formula; symmetry; system; functional; remark; result
the aqueous cleavage of the Al-O bond of Al(OH)2(H2O)-OAl(OH)2(H2O) (a cluster model of Al2O3) by H2SO4; -; 3 further explicit waters, etchant at 1 mol/L, its parts already together, a path on which the metal first binds the new group; ωB97M-V/C-PCM//B3LYP-D4; "this method missed its lab check; includes the metal's uptake of water; the metal may hold too few waters; forms with a further bridge, which can be much lower, were left out"; "relative Gibbs energy of the pre-reactive complex (25 °C, separated reactants as zero) -31.5 kJ mol⁻¹; Gibbs free energy of the intermediate (bond intact, new non-water ligand on the metal) relative to the separated reactants at 25 °C -122.0 kJ mol⁻¹; relative Gibbs energy of TS2 at 25 °C (Al-O cleavage and 2 H transfers, separated reactants set to zero) -46.5 kJ mol⁻¹; ΔG_PC relative to isolated reactants (T = 25 °C) -65.1 kJ mol⁻¹"
gaseous CrF4; -; name: chromium tetrafluoride; ωB97X-D3(BJ); -; "ZPE correction 0.259 eV; smallest harmonic wavenumber 199 cm-1; highest ν_harm 804 cm-1"
the aqueous cleavage of the Ge-Si bond of Ge(SiH3)(OH)2-SiH3 (a cluster model of SiGe) by F⁻; -; 3 further explicit waters, etchant at 1 mol/L, associative path; ωB97M-V/C-PCM//B3LYP-D4; "this method missed its lab check; ωB97M-V's barriers for Ge and SiGe are far above those from measured etch rates"; "Gibbs free energy barrier at 25 °C (largest rise from the reactants or any preceding minimum) 113.2 kJ mol⁻¹; log10(k_Eyring/s⁻¹) per bond at 25 °C with 1 mol/L etchant -7.0"
B-doped wurtzite Al0.75Sc0.25N with B on 8.33% of cation sites; -; (0001)-oriented film at +3% biaxial strain, single Al32Sc12B4N48 special quasirandom structure, monodomain; r2SCAN+rVV10; this method missed its lab check; substrate-clamped piezoelectric constant d33,f in the out-of-plane direction 17.90 pm/V
HfCp(NMe2)3 adsorbed on bare W(110); -; coverage 0.88 per nm², intact; r2SCAN+rVV10; this method missed its lab check; adsorption energy E_ads (negative = exothermic) -3.56 eV
amorphous gallium-zinc oxide (5:1 Ga:Zn); -; "H atom (neighbours Zn at 1.86 Å (which has 4 O), Ga at 1.94 Å (4 O), Ga at 2.19 Å (4 O); nearest O at 2.13 and 2.16 Å) with the most spin in its sphere at interstitial H (charge 0; as H on metal; nearest metals Zn at 1.9 Å, Ga at 1.9 Å, Ga at 2.2 Å, Ga at 2.9 Å and Zn at 2.9 Å)"; LAK on r2SCAN geometries; "a learned potential made the glass; this form is never the stable one in HSE06"; s-like net spin within the atom's PAW radius 0.276 electrons
diamond cubic Si; Fd-3m; interstitial Cl, charge +1, C2 symmetry, atom: the defect's Cl, with 2 Si as neighbours; r²SCAN; further local modes may be missing; "largest eigenvalue of the on-site force-constant matrix (all other atoms held fixed) 21.5 eV/Å²; on-site IFC (intermediate axis, other atoms fixed) 6.77 eV/Å²; smallest eigenvalue of the on-site force-constant matrix with all other atoms held fixed 0.89 eV/Å²"
low quartz (silicon dioxide); -; P substituting for O (PO), charge state -1; r²SCAN; such values missed their lab check; "O 1s ΔBE (initial state, defective minus perfect crystal, 2-atom average at 3.2 Å from the defect center) -1.21 eV; ΔE_B(O 1s) w.r.t. perfect bulk (initial-state approx., 1 atom, 3.3 Å from defect center) -1.01 eV; ΔE_B(O 1s) w.r.t. perfect bulk (initial-state approx., 1 atom, 3.5 Å from defect center) -0.75 eV"
Ba4Bi3; I-43d; r2SCAN structure; PBEsol + Boltzmann transport with a constant mean free path; "the same calculation in r2SCAN missed its lab check; without dispersion, so weakly bound layers or chains may lie too far apart"; ordinary Hall coefficient R_0 in the weak-field limit at 295 K (negative for electron-like carriers) 14.5 ×10⁻¹⁰ m³/C
neutral Sc atom interacting with a neutral Kr atom in vacuum; -; for the lowest state found, signed by the polarity of the krypton end; scalar-relativistic r2SCAN; -; "permanent dipole moment (PDM) at R = 3.25 Å 1.65 D; permanent dipole moment (PDM) at R = 3.5 Å 1.19 D"
the aqueous cleavage of the Si-Si bond of Si(SiH3)2(OH)-SiH3 (a cluster model of silicon) by OH⁻; -; 1 further explicit water, etchant at 1 mol/L, associative path; PBE0-D3(BJ)/SMD//B3LYP-D4; "this method missed its lab check; with so few waters the separated reactants lie too high, so the etchant seems too reactive"; "relative Gibbs energy of the pre-reactive complex (25 °C, separated reactants as zero) -39.8 kJ mol⁻¹; Gibbs free energy difference ΔG at 25 °C of transition state 1 (Si-O formation accompanied by H transfer) with respect to the sum of the isolated reactants 24.0 kJ mol⁻¹; G(first intermediate, adduct) − G(separated reactants) at 25 °C -13.6 kJ mol⁻¹; relative Gibbs energy of TS2 (Si-Si cleavage, 25 °C, separated reactants = 0) 1.7 kJ mol⁻¹; Gibbs free energy change at 25 °C from the separated reactants to the second intermediate, with the bond broken and a new group bonded to the central atom -18.5 kJ mol⁻¹; ΔG(TS3, H transfer) vs. separated reactants at 25 °C -12.1 kJ mol⁻¹"
a Si dangling bond (backed by two Si and one O) near the interface of SiO2 on Si(001); -; 1.3 Å into the Si from interface 1; HSE; "one site in one model; this method failed its lab check"; "defect level for the vertical transition from charge +1 to 0, measured from the silicon valence band edge 0.76 eV; E_rel (q: +1 → 0, after the vertical transition) 0.48 eV; defect level for the vertical transition from charge 0 to +1, measured from the silicon valence band edge -0.14 eV; E_rel (q: 0 → +1, after the vertical transition) 0.42 eV; 1D configuration coordinate offset ΔQ, charge states +1/0 3.0 amu^½ Å"
the second transition state in the aqueous cleavage of the Si-Ge bond of Si(GeH3)(OH)2-GeH3 (a cluster model of SiGe) by HO2⁻ (keeping its O-O bond); -; "3 further explicit waters, etchant at 1 mol/L, associative path; at this point: Si-Ge breaks"; ωB97M-V/SMD//B3LYP-D4; -; "WBI(Si–Ge_leaving) 0.28; IAO charge on the central Si atom 1.45 e; net atomic charge of the leaving Ge from IAO population analysis -0.32 e"
the gas-phase dissociative electron attachment e⁻ + RuCl(OH) → RuCl⁻ + OH; -; -; PBE0-D3(BJ)//ωB97X-D3(BJ); not checked against measurements; reaction threshold energy from thermochemistry at 0 K 2.41 eV
amorphous InGaZnO4; -; "Ga atom (bonded to 4 O; 3.35 Å from the defect) at an O vacancy holding two H (charge +2; as one H on metal and a hydroxyl; the missing O was bonded to 3 In and 1 Ga; nearest metals In at 2.1 Å, In at 2.2 Å, Ga at 2.3 Å, In at 2.4 Å and Ga at 3.4 Å)"; r²SCAN; "such values missed their lab check; a learned potential made the glass; the sign means little, as η is near 1"; "⁷¹Ga C_Q 13.7 MHz; quadrupole asymmetry parameter η 0.92"
SiMe2(NMe2)2 adsorbed on β-Si3N4(0001) with 6.0 OH and 6.0 NH per nm²; -; non-dissociative adsorption, θ = 0.67 nm⁻²; HSE06-D3//r2SCAN+rVV10; "not checked against measurements; the surface is metastable, as it has a lower form"; adsorption energy E_ads (negative = exothermic) -1.01 eV
tetragonal RhLaAs; I41md; cell and coordinates from the r²SCAN meta-GGA; r2SCAN + Boltzmann transport with a constant mean free path; "this method missed its lab check; a component's sign depends on the scattering that is assumed"; "ordinary R_H at 295 K (H ∥ a, low-field limit, negative if electron-like) 4.38 ×10⁻¹⁰ m³/C; normal Hall coefficient at 295 K in a weak magnetic field parallel to c (negative for n-type conduction) 0.334 ×10⁻¹⁰ m³/C; orientation-averaged normal Hall coefficient at 295 K (low field, negative for n-type conduction) 3.03 ×10⁻¹⁰ m³/C"
amorphous phase of In-Ga-Zn-O with 3:1:2 cation stoichiometry; -; "H atom (neighbours Zn at 1.72 Å (which has 4 O), Zn at 1.89 Å (5 O); nearest O at 2.04 and 2.38 Å) with the most spin in its sphere at interstitial H (charge 0; as H on metal; nearest metals Zn at 1.7 Å, Zn at 1.9 Å, Zn at 2.7 Å, In at 3.0 Å and Zn at 3.1 Å)"; LAK on r2SCAN geometries; "a learned potential made the glass; the structure isn't a minimum in HSE06; this form is never the stable one in HSE06"; "¹H a_iso 834 MHz; principal value of A(¹H) with the smallest magnitude 831 MHz; principal hyperfine parameter A_ii of ¹H (second largest in magnitude) 833 MHz; largest-magnitude principal value of the ¹H hyperfine tensor 838 MHz"
benzotriazole adsorbed on bare monoclinic ZrO2(-111); -; coverage 0.75 per nm², intact; r2SCAN+rVV10; -; "deformation energy of the surface 0.44 eV; E_def(adsorbate) 0.08 eV; interaction energy between the deformed adsorbate and the deformed surface -2.23 eV; nonlocal correlation contribution to the adsorption energy (dispersion) -0.53 eV"
amorphous HfO2 and amorphous SiO2 between TiN(001) electrodes with 1.7 more O per nm²; -; "O atom (bonded to 2 Hf at 2.09 to 2.31 Å, 1 Ti at 2.19 Å and 1 La at 2.34 Å; bonded to the added La; 2.1 Å into the amorphous HfO2 from the electrode's outer plane) at La on Hf's site (2.9 Å into the amorphous HfO2 from the electrode's outer plane) in a stack"; PBEsol ΔSCF on r2SCAN geometries; "atoms' shifts narrowly missed their lab check; one small model of the interface; includes a wider rearrangement of the stack; the oxide's binding energies are probably too high"; O 1s CEBE (zero at E_F, scale calibrated to one measured line) 530.66 eV
cubic boron nitride; F-43m; native B interstitial (B_i), lowest-energy configuration for each charge state; r²SCAN; not checked against measurements; "E(3+/+) - E_VBM 1.50 eV; linear pressure coefficient of ε(+3/+1) − E_VBM 9 meV/GPa; d(E_C − E_T)/dp, +3/+1 level -6 meV/GPa"
aluminum nitride; -; Ge substituting for N (GeN), charge 0, spin 1/2, about C1 symmetry, nucleus: Al with 3 N at 1.85 to 1.88 Å and 1 Ge at 2.28 Å, 2.28 Å from the atom with the most spin; PBEsol on HSE06 geometries; -; "quadrupole coupling constant C_Q(²⁷Al) 6.52 MHz; atomic spin population (Voronoi partitioning) 0.110 electrons"
amorphous Al2O3 with 7.2 OH/nm²; -; "reaction MoF6 → MoF5* + F* at a full inhibitor layer of (dimethylamino)trimethylsilane (bound by SiMe3(NMe2) + H* → SiC3H9* + C2H7N; 2.7 per nm²), slab cell with a surface area of 1.11 nm²"; r2SCAN+rVV10; "one patch of a glass that a learned potential made; the slab has a lower form"; "Bader charge of the reacting Al atom at the transition state 2.59 e; Bader charge of the reacting O atom at the transition state -1.31 e; Bader charge of the reacting Mo atom at the transition state 3.11 e; Bader charge of the reacting F atom at the transition state -0.88 e"
nickel disilicide; -; open ledge with line direction [11-2] on the (111)-oriented surface, CaF2 structure, unreconstructed (132) vicinal slab, stoichiometric single-height steps separated by 7.6 Å terraces ending in an intact Si-Ni-Si sandwich, energetically preferred edge in PBEsol midway between the Si-rich and Ni-rich limits, most undercoordinated atom Si with 5 neighbors, for the nickel atom having 5 neighbors in a 2.80 Å radius; GGA-PBEsol; -; "z − z_bulk (z along the outward normal of the vicinal surface) -0.18 Å; mean bond-length relaxation (d − d_bulk)/d_bulk -2.4 %; centre of the occupied d band (ε_d − E_F) -2.48 eV"